Calculated properties

| Formula | Symmetry | Functional | Density of states within about 0.4 eV of the Fermi level [states/eV per atom] |
|---|---|---|---|
| AuPdV₂S₄ | P3̄m1, #164 | LDA | 0.399 |